compound & space group & case & functional & remark & result \\
\hline
monoclinic As4MoV & Cm, monoclinic & - & PBEsol & without LO-TO splitting & highest zone-center phonon frequency 331 cm-1 \\
orthorhombic Al4As2NP & Pmm2, orthorhombic & neutral interstitial Al (Al_i), 32-atom host supercell, chemical potentials taken from the elemental phases & vdW-DF3-opt2 & doubtful: it includes the strain energy of another functional's geometry & formation energy 1.66 eV \\